Simulation summary

r2SCAN meta-GGA predicts that Rh3Se8 [R-3] has a stiffness matrix element C11 of 155 GPa, a stiffness matrix element C12 of 53.8 GPa, a stiffness matrix element C13 of 57.9 GPa, a stiffness matrix element C33 of 141 GPa, a stiffness matrix element C44 of 68.5 GPa and a stiffness matrix element C14 of 14.0 GPa. r2SCAN meta-GGA predicts that SrLa2IrO6 [P21/c] has a stiffness matrix element C44 of 41.3 GPa, a stiffness matrix element C55 of 29.3 GPa, a stiffness matrix element C66 of 63.5 GPa, a stiffness matrix element C15 of 4.5 GPa, a stiffness matrix element C25 of -15.1 GPa and a stiffness matrix element C35 of -2.8 GPa. r2SCAN meta-GGA predicts that AuSi [Cmcm] has a stiffness matrix element C11 of 41.1 GPa, a stiffness matrix element C12 of 76.1 GPa, a stiffness matrix element C13 of 37.7 GPa, a stiffness matrix element C22 of 222 GPa, a stiffness matrix element C23 of 87.5 GPa and a stiffness matrix element C33 of 231 GPa. r2SCAN meta-GGA gives LiB6C [Amm2] a stiffness matrix element C44 of 160 GPa, a stiffness matrix element C55 of 278 GPa and a stiffness matrix element C66 of 114 GPa. r2SCAN+rVV10 gives BaGa2Te4 [Cccm] a stiffness matrix element C11 of 61.4 GPa, a stiffness matrix element C12 of 15.1 GPa, a stiffness matrix element C13 of 13.6 GPa, a stiffness matrix element C22 of 44.2 GPa, a stiffness matrix element C23 of 13.1 GPa and a stiffness matrix element C33 of 42.5 GPa. r2SCAN meta-GGA predicts that Ba3SrSn4O12 [Pmmm] has a stiffness matrix element C44 of 95.4 GPa, a stiffness matrix element C55 of 100 GPa and a stiffness matrix element C66 of 101 GPa. r2SCAN meta-GGA predicts that Ca5LaAu6 [Cmmm] has a stiffness matrix element C11 of 90.7 GPa, a stiffness matrix element C12 of 40.0 GPa, a stiffness matrix element C13 of 43.7 GPa, a stiffness matrix element C22 of 93.7 GPa, a stiffness matrix element C23 of 43.3 GPa and a stiffness matrix element C33 of 87.1 GPa. r2SCAN meta-GGA gives RhPt4In [C2/m] a stiffness matrix element C44 of 65.0 GPa, a stiffness matrix element C55 of 61.5 GPa, a stiffness matrix element C66 of 94.9 GPa, a stiffness matrix element C15 of 17.8 GPa, a stiffness matrix element C25 of 0.8 GPa and a stiffness matrix element C35 of -22.6 GPa. r2SCAN+rVV10 gives C2H5O3Re [P21/c] a stiffness matrix element C11 of 23.3 GPa, a stiffness matrix element C12 of 7.1 GPa, a stiffness matrix element C13 of 11.3 GPa, a stiffness matrix element C22 of 20.2 GPa, a stiffness matrix element C23 of 8.7 GPa and a stiffness matrix element C33 of 25.7 GPa. r2SCAN meta-GGA predicts that V3CrC [C2/m] has a stiffness matrix element C46 of 22.2 GPa. r2SCAN meta-GGA predicts that CaHfPd6 [P4/mmm] has a stiffness matrix element C11 of 192 GPa, a stiffness matrix element C12 of 119 GPa, a stiffness matrix element C13 of 109 GPa, a stiffness matrix element C33 of 185 GPa, a stiffness matrix element C44 of 71.0 GPa and a stiffness matrix element C66 of 80.7 GPa. r2SCAN meta-GGA predicts that Sr2In2O5 [C2/m] has a stiffness matrix element C11 of 195 GPa, a stiffness matrix element C12 of 116 GPa, a stiffness matrix element C13 of 54.2 GPa, a stiffness matrix element C22 of 199 GPa, a stiffness matrix element C23 of 104 GPa and a stiffness matrix element C33 of 205 GPa. r2SCAN meta-GGA gives TaW7 [R-3m] a stiffness matrix element C11 of 497 GPa, a stiffness matrix element C12 of 206 GPa, a stiffness matrix element C13 of 218 GPa, a stiffness matrix element C33 of 483 GPa, a stiffness matrix element C44 of 153 GPa and a stiffness matrix element C14 of 15.0 GPa. r2SCAN+U predicts that AlWO4 [Cmmm] has a stiffness matrix element C11 of 653 GPa, a stiffness matrix element C12 of 52.4 GPa, a stiffness matrix element C13 of 102 GPa, a stiffness matrix element C22 of 450 GPa, a stiffness matrix element C23 of 249 GPa and a stiffness matrix element C33 of 345 GPa. r2SCAN meta-GGA predicts that Sc6O2N [R-3] has a stiffness matrix element C11 of 201 GPa, a stiffness matrix element C12 of 68.1 GPa, a stiffness matrix element C13 of 49.2 GPa, a stiffness matrix element C33 of 241 GPa, a stiffness matrix element C44 of 65.3 GPa and a stiffness matrix element C14 of 9.6 GPa. r2SCAN+rVV10 predicts that Ni3IrTe8 [C2/m] has a stiffness matrix element C46 of 7.4 GPa. r2SCAN meta-GGA predicts that SrIrO4 [Cmc21] has a stiffness matrix element C44 of 14.3 GPa, a stiffness matrix element C55 of 90.5 GPa and a stiffness matrix element C66 of 45.1 GPa. r2SCAN meta-GGA gives Mg2PN3 [Cmc21] a stiffness matrix element C44 of 139 GPa, a stiffness matrix element C55 of 111 GPa and a stiffness matrix element C66 of 76.6 GPa. r2SCAN+U predicts that CoScO3 [Pnma] has a stiffness matrix element C44 of 83.4 GPa, a stiffness matrix element C55 of 163 GPa and a stiffness matrix element C66 of 129 GPa. r2SCAN meta-GGA gives In6SnBi [P4/mmm] (remark: elastically unstable) a stiffness matrix element C11 of 42.1 GPa, a stiffness matrix element C12 of 47.1 GPa, a stiffness matrix element C13 of 39.8 GPa, a stiffness matrix element C33 of 46.5 GPa, a stiffness matrix element C44 of 9.0 GPa and a stiffness matrix element C66 of 1.8 GPa. r2SCAN meta-GGA gives Sc3Se [Cmcm] a stiffness matrix element C11 of 145 GPa, a stiffness matrix element C12 of 38.4 GPa, a stiffness matrix element C13 of 51.5 GPa, a stiffness matrix element C22 of 117 GPa, a stiffness matrix element C23 of 43.2 GPa and a stiffness matrix element C33 of 130 GPa. r2SCAN+U predicts that Ca3MgFe2(CO3)6 [P-1] has a stiffness matrix element C44 of 41.4 GPa, a stiffness matrix element C55 of 39.4 GPa, a stiffness matrix element C66 of 45.0 GPa, a stiffness matrix element C14 of -20.2 GPa, a stiffness matrix element C15 of -6.2 GPa and a stiffness matrix element C16 of -14.4 GPa. r2SCAN+rVV10 predicts that Ba6PN2F3 [C2/m] has a stiffness matrix element C44 of 14.2 GPa, a stiffness matrix element C55 of 19.2 GPa, a stiffness matrix element C66 of 17.6 GPa, a stiffness matrix element C15 of -4.8 GPa, a stiffness matrix element C25 of 0.2 GPa and a stiffness matrix element C35 of -0.3 GPa. r2SCAN+rVV10 gives C16H14MnN8 [P21/c] a stiffness matrix element C44 of 1.4 GPa, a stiffness matrix element C55 of 3.7 GPa, a stiffness matrix element C66 of 4.9 GPa, a stiffness matrix element C15 of 2.6 GPa, a stiffness matrix element C25 of 2.1 GPa and a stiffness matrix element C35 of -2.2 GPa. r2SCAN+rVV10 gives BaAg2AsSe4 [I222] a stiffness matrix element C44 of 4.1 GPa, a stiffness matrix element C55 of 11.8 GPa and a stiffness matrix element C66 of 14.9 GPa. r2SCAN+rVV10 gives Sc3In2Te6 [C2/m] a stiffness matrix element C11 of 71.9 GPa, a stiffness matrix element C12 of 18.7 GPa, a stiffness matrix element C13 of 20.9 GPa, a stiffness matrix element C22 of 71.9 GPa, a stiffness matrix element C23 of 20.9 GPa and a stiffness matrix element C33 of 61.2 GPa. r2SCAN meta-GGA gives CaC2-type LuC2 a stiffness matrix element C11 of 218 GPa, a stiffness matrix element C12 of 83.0 GPa, a stiffness matrix element C13 of 24.3 GPa, a stiffness matrix element C33 of 549 GPa, a stiffness matrix element C44 of 10.1 GPa and a stiffness matrix element C66 of 101 GPa. r2SCAN+rVV10 predicts that C6H8CuIN2 [P21/c] (remark: elastically unstable) has a stiffness matrix element C11 of 21.8 GPa, a stiffness matrix element C12 of 10.2 GPa, a stiffness matrix element C13 of 5.5 GPa, a stiffness matrix element C22 of 26.7 GPa, a stiffness matrix element C23 of 5.3 GPa and a stiffness matrix element C33 of 20.2 GPa. r2SCAN+rVV10 predicts that SiAs4Te7 [P-3m1] has a stiffness matrix element C11 of 102 GPa, a stiffness matrix element C12 of 22.1 GPa, a stiffness matrix element C13 of 22.5 GPa, a stiffness matrix element C33 of 38.6 GPa, a stiffness matrix element C44 of 26.2 GPa and a stiffness matrix element C14 of 13.0 GPa. r2SCAN meta-GGA gives Hf3Fe8Zn [R3m] a stiffness matrix element C11 of 254 GPa, a stiffness matrix element C12 of 90.7 GPa, a stiffness matrix element C13 of 79.1 GPa, a stiffness matrix element C33 of 269 GPa, a stiffness matrix element C44 of 60.4 GPa and a stiffness matrix element C14 of -21.6 GPa. r2SCAN+rVV10 gives C10H8ClN3O2 [P-1] a stiffness matrix element C11 of 13.2 GPa, a stiffness matrix element C12 of 6.0 GPa, a stiffness matrix element C13 of 8.4 GPa, a stiffness matrix element C22 of 25.0 GPa, a stiffness matrix element C23 of 8.8 GPa and a stiffness matrix element C33 of 18.9 GPa. r2SCAN+U gives Na2UO2(BO3) [Cmcm] a stiffness matrix element C11 of 78.1 GPa, a stiffness matrix element C12 of 22.3 GPa, a stiffness matrix element C13 of 33.5 GPa, a stiffness matrix element C22 of 240 GPa, a stiffness matrix element C23 of 64.0 GPa and a stiffness matrix element C33 of 245 GPa.